DFT results

Q: What does PET-MAD-S 1.6 (machine-learned potential) give for Br on the S site (site 2 of 2) in As2PS3Y6 (P-1) (1 of 9 replaced)?
A: The substitution energy E_sub is 1.9 eV.

Task: estimate the HSE03 result for a (100) film of Zr2ZnIn (about 11 Å thick ({110} on the underlying tetragonal axes), with Cd for the outermost In).
Answer: electronic DOS in a window of about ±0.2 eV centered on the Fermi energy 1.012 states/eV per atom